- Sc$_4$C [No. 164], (10$\bar{1}$2) surface plane, terminated by half a layer of C over Sc: r²SCAN E$_{vac}$ − E$_F$ 3.03 eV
- Sr2MgMoO6 [I4/m], Pr on Sr's site: r2SCAN with HSE06 band edges (remark: further charges may be stable; Its formation energy is below zero at every Fermi level, so either the crystal takes up this defect in bulk, or a competing phase that would limit it isn't listed) zero-phonon line energy E$_{ZPL}$ for capture of a hole by the defect with charge 0 2.94 eV, relaxation energy for hole capture in charge state 0 0.81 eV, average vibrational quantum for hole capture by a center of charge 0 75 meV, Huang–Rhys factor S (lower bound, hole capture, q = 0) 10.8, classical barrier ΔE$_b$ for non-radiative hole capture in the 0 charge state 1.39 eV, vertical emission energy for radiative hole capture by the 0 state 2.13 eV
- Mg$_2$AsN$_3$ [No. 36], v$_\text{N}$, site 8b at 0.15 0.19 0.41, in equilibrium with the phases into which the crystal would decompose: r2SCAN with HSE06 band edges (remark: further charges may be stable) formation energy with the Fermi level at midgap 1.32 eV
- antifluorite Mg2Sn [Fm-3m], N on Sn's site, in the growth that favours it most: r2SCAN with HSE06 band edges formation energy with the Fermi level at midgap 2.87 eV
- wurtzite aluminium nitride, interstitial O diffusion, charge state 0: r²SCAN migration barrier in all three dimensions 1.76 eV
- Rb$_2$PtAs$_2$ [No. 63], (110) surface plane, terminated by Rb over As and Rb: r2SCAN+rVV10 (remark: The ionisation energy lies outside the usual range, so it may be wrong) surface energy γ 0.33 J m-2
- Ba$_2$Yb(BO$_3$)$_2$Cl [No. 11], (10$\bar{1}$) surface plane, terminated by Ba (out of BaO) over O, O (out of BaO) and B: r²SCAN calculated surface band gap 0.49 eV
- Sr-hardystonite (distrontium zinc disilicate), (101) surface plane, terminated by O (out of SiO$_3$) over Sr, SiO$_2$ (out of SiO$_3$) and ZnO: r²SCAN calculated surface band gap 4.15 eV
- Ba(N$_3$)$_2$ (barium diazide) [No. 11], S$_\text{N}$, site 2e at 0.78 0.25 0.58: r2SCAN with HSE06 band edges (remark: further charges may be stable) unpaired-electron count n$_{unp}$ at a net charge of +1 0.00, unpaired-electron count n$_{unp}$ at a net charge of 0 1, unpaired-electron count n$_{unp}$ at a net charge of -1 0.00
- Si$_2$BAs [No. 122], (101) surface plane, terminated by half a layer of Si over As, from the bulk band edges: HSE06 ionization potential 5.11 eV
- In$_4$As$_3$P [No. 215], P$_\text{In}$, in the growth that favours it most: r2SCAN+rVV10 with HSE06 band edges (remark: further charges may be stable) formation energy with the Fermi level at midgap 1.33 eV
- SiC (carborundum) [No. 186], B$_\text{Si}$, site 2b at 1/3 2/3 0.06, in the growth that favours it most: r2SCAN with HSE06 band edges (remark: further charges may be stable) formation energy with the Fermi level at midgap 1.51 eV
- c-boron nitride, Mg$_\text{B}$-v$_\text{B}$ pair: HSE06 (remark: Mg_B–v_B can rearrange into a lower defect) binding energy of the complex (energy cost of separating the pair) for E$_F$ at midgap -0.22 eV
- Y6TeO12 [R-3], Y vacancy, in the growth that favours it most: r2SCAN with HSE06 band edges (remark: further charges may be stable) formation energy at the VBM for charge state +1 4.17 eV, formation energy at the VBM for charge state 0 5.75 eV, formation energy at the VBM for charge state -1 7.38 eV, formation energy at the VBM for charge state -2 8.94 eV, formation energy at the VBM for charge state -3 11.14 eV
- pre-perovskite lead titanium oxide, Pb–Ti exchange defect, charge: 0: r²SCAN antisite pair formation energy (nearby sites) 1.93 eV
- MgNiCo5O12 [P1]: HSE06 calculated monolayer energy gap 2.52 eV